Computed values

Task: estimate the r2SCAN+rVV10 result for the band of the Hf-N stretch of NH bonded to Hf and Si (mixed with the skeletal bend at Si bonded to N and three Si; one mode per cell) at the reacting site after the step N-H* + HfCl4 → N-HfCl3* + HCl on Si(100)-(2×1), with one NH2 and one H on each dimer, and every NH2 on the same side of the row (1.2 nm² cell) (remark: the product may have lower forms).
Answer: harmonic wavenumber 588 cm-1 and harmonic wavenumber with D in place of H 542 cm-1

Q: What does r2SCAN+rVV10 give for the band of the bend of OH bonded to Si (the lower in wavenumber of 2 such; one mode per cell) at the reacting site before the step O-H* + Si(nPr)(OMe)3 → O-Si(nPr)(OMe)2* + MeOH on OH-terminated α-cristobalite SiO2(101) with 4.9 single Si-OH groups per nm² (in-plane cell area of 1.6 nm²) (remark: such values missed their lab check in r2SCAN+rVV10)?
A: The harmonic wavenumber is 905 cm-1 and the harmonic wavenumber with D in place of H is 660 cm-1.

Q: What does RPBE at r2SCAN's lattice give for the Ga(Al)–C(O) complex in alpha-Al2O3 (charge +2, C1 symmetry, local vibrational mode: the only one) (remark: its lab check passed, but had no case like this)?
A: The harmonic wavenumber is 925 cm-1.

Task: estimate the rev-vdW-DF2 result for the band of the Hf-O stretch of OH bonded to Hf and Zn (mixed with the skeletal bend at Zn bonded to C and two O; one mode per cell) at the reacting site after the step O-H* + ZnEt2 → O-ZnEt* + C2H6 on hydroxylated monoclinic HfO2(-111), with 2.3 terminal OH and 2.3 bridging OH per nm² (1.3 nm² cell) (remark: such values missed their lab check in r2SCAN+rVV10; the product may have lower forms).
Answer: harmonic wavenumber 460 cm-1

Q: What does RPBE at r2SCAN's lattice give for the Si(N)–Hf(Si) complex in beta-Si3N4 (charge +3, Cs symmetry, local vibrational mode: the 2nd highest of 3 found about its light atoms, mostly of atoms other than the defect's Si, in a phonon gap) (remark: its lab check passed, but had no case like this; further local modes may be missing; may lie within the host's longitudinal optical band)?
A: The harmonic wavenumber is 765 cm-1.

Task: estimate the HSE06 at r2SCAN's lattice result for the H(i) defect in GaN (charge -1, C3v symmetry, local vibrational mode: the 2nd highest of 2).
Answer: harmonic wavenumber 1250 cm-1

Task: estimate the rev-vdW-DF2 result for the band of the antisymmetric C-H stretch of CH3 bonded to N (the higher in wavenumber of 2 such; 3 modes per cell) at the reacting site after the step Ge-H* + Hf(NMe2)4 → Ge-Hf(NMe2)3* + HNMe2 on dimerized Ge(100) slab (2×1 reconstruction, one terminal H per dimer atom) (in-plane cell area of 1.3 nm²) (remark: the product may have lower forms).
Answer: harmonic wavenumber (intensity-weighted mean) 3003 cm-1